DFT results

r²SCAN gives the (110) surface of MgScRhO4 (Imma) (ending in half a plane of Mg over 2 O) a filled surface-state position with respect to the VB maximum of 0.15 eV, a bulk CBM minus lowest unoccupied surface-state energy of 0.37 eV and a direction-averaged surface stress (tensile positive) of 0.3 N/m. r2SCAN+rVV10 predicts that the monoclinic BaSe2 (20-1) surface (C2/c, #15) (outermost layer Se, subsurface Ba) has a filled surface-state position with respect to the VB maximum of 0.12 eV, a bulk CBM minus lowest unoccupied surface-state energy of 0.70 eV and a direction-averaged surface stress (tensile positive) of -0.2 N/m. r2SCAN+U gives the tetragonal SrLaCoO4 (110) surface (I4mm, #107) (outermost layer half a layer of O, subsurface SrLaCoO2) a filled surface-state position with respect to the VB maximum of 0.48 eV and a direction-averaged surface stress (tensile positive) of 0.5 N/m. r2SCAN+U gives the (010) surface of orthorhombic FeGaO3 (Pna21) (ending in O over half a plane of O and Fe) a filled surface-state position with respect to the VB maximum of 0.64 eV and a direction-averaged surface stress (tensile positive) of 1.3 N/m. r2SCAN+U gives the monoclinic SrV(AsO4)2 (101) surface (C2/m, #12) (outermost layer O, subsurface O and 2 O) a filled surface-state position with respect to the VB maximum of 0.11 eV and a direction-averaged surface stress (tensile positive) of 2.0 N/m. r²SCAN gives the (11-20) surface of MgS (R3m) (ending in MgS over MgS) a filled surface-state position with respect to the VB maximum of 0.21 eV and a direction-averaged surface stress (tensile positive) of 0.1 N/m. r2SCAN+U gives the (110) surface of La3VO6 (Cmc21) (ending in O over La, O and V) a filled surface-state position with respect to the VB maximum of 0.10 eV, a bulk CBM minus lowest unoccupied surface-state energy of 0.23 eV and a direction-averaged surface stress (tensile positive) of -0.1 N/m. r2SCAN+U gives the orthorhombic BaMoOF4 (110) surface (Pbcm, #57) (outermost layer F, subsurface Ba) a filled surface-state position with respect to the VB maximum of 0.36 eV and a direction-averaged surface stress (tensile positive) of 0.1 N/m. r²SCAN gives the (201) surface of brannerite-type ZnV2O6 (C2/m) (ending in O over O) a filled surface-state position with respect to the VB maximum of 0.15 eV and a direction-averaged surface stress (tensile positive) of 0.8 N/m. r²SCAN gives the trigonal BiRuSbO6 (10-12) surface (P-31c, #163) (outermost layer 2 O, subsurface 2 O and RuSb) a filled surface-state position with respect to the VB maximum of 0.14 eV and a direction-averaged surface stress (tensile positive) of 0.0 N/m. r2SCAN+U gives the monoclinic MgMnSi2O6 (110) surface (C2/c, #15) (outermost layer O, subsurface Mn) a filled surface-state position with respect to the VB maximum of 0.37 eV and a direction-averaged surface stress (tensile positive) of 2.1 N/m. r2SCAN+rVV10 predicts that the orthorhombic Bi3GaS6 (010) surface (Cmc21, #36) (outermost layer 2 S, subsurface S) has a filled surface-state position with respect to the VB maximum of 0.22 eV, a bulk CBM minus lowest unoccupied surface-state energy of 0.23 eV and a direction-averaged surface stress (tensile positive) of 0.4 N/m. r2SCAN+rVV10 predicts that the orthorhombic Rb2S5 (011) surface (P212121, #19) (outermost layer half a layer of S, subsurface Rb2S2) has a filled surface-state position with respect to the VB maximum of 0.15 eV and a direction-averaged surface stress (tensile positive) of 0.1 N/m. r²SCAN gives the (10-11) surface of Ba5V3O12F (P63/m) (ending in half a plane of O over Ba, half a plane of O and O) a filled surface-state position with respect to the VB maximum of 0.28 eV and a direction-averaged surface stress (tensile positive) of 0.2 N/m. r²SCAN gives the hexagonal Al5C3N (10-10) surface (P63mc, #186) (outermost layer Al3CN, subsurface Al4C4) a filled surface-state position with respect to the VB maximum of 0.11 eV and a direction-averaged surface stress (tensile positive) of 0.4 N/m. r²SCAN predicts that the rock salt BaO (110) surface (Fm-3m, #225) (outermost layer BaO, subsurface BaO) has a filled surface-state position with respect to the VB maximum of 0.47 eV and a direction-averaged surface stress (tensile positive) of 0.9 N/m. r²SCAN predicts that the (001) facet of triclinic Ag2VO2(AsO4) (P-1, #2) (outermost layer half a layer of O, subsurface Ag) has a filled surface-state position with respect to the VB maximum of 0.28 eV and a direction-averaged surface stress (tensile positive) of 0.2 N/m. r2SCAN+rVV10 predicts that the tetragonal BaAgTeF (101) surface (P4/nmm, #129) (outermost layer Te, subsurface AgF) has a filled surface-state position with respect to the VB maximum of 0.48 eV and a direction-averaged surface stress (tensile positive) of 0.3 N/m. r²SCAN predicts that the (010) surface of SrGeO3 (P-1) (ending in 3 O over 2 Sr) has a filled surface-state position with respect to the VB maximum of 0.14 eV and a direction-averaged surface stress (tensile positive) of 0.0 N/m. r2SCAN+U gives the monoclinic Rb4Fe2O5 (10-1) surface (C2/c, #15) (outermost layer Rb, subsurface half a layer of O and Rb2Fe2O3) a filled surface-state position with respect to the VB maximum of 0.48 eV, a bulk CBM minus lowest unoccupied surface-state energy of 0.37 eV and a direction-averaged surface stress (tensile positive) of 0.3 N/m. r2SCAN+rVV10 predicts that the monoclinic C13H14Cl2N2Zn (001) surface (P21/m, #11) (outermost layer 2 H, subsurface 2 H and H2Cl) has a filled surface-state position with respect to the VB maximum of 0.31 eV and a direction-averaged surface stress (tensile positive) of 0.1 N/m. r²SCAN gives the (101) surface of PbGaO(BO3) (Pnma) (ending in O over B, Pb, 2 O, Pb and O) a filled surface-state position with respect to the VB maximum of 1.70 eV and a direction-averaged surface stress (tensile positive) of 0.5 N/m. r2SCAN+U predicts that the rhombohedral MgNi4O8 (10-14) surface (R-3m, #166) (outermost layer half a layer of Ni, subsurface 2 O) has a filled surface-state position with respect to the VB maximum of 0.83 eV and a direction-averaged surface stress (tensile positive) of -0.3 N/m. r²SCAN gives the orthorhombic KGeON (120) surface (Pca21, #29) (outermost layer K (out of KGe), subsurface O, N, Ge (out of KGe) and K) a filled surface-state position with respect to the VB maximum of 0.15 eV, a bulk CBM minus lowest unoccupied surface-state energy of 0.40 eV and a direction-averaged surface stress (tensile positive) of 0.1 N/m.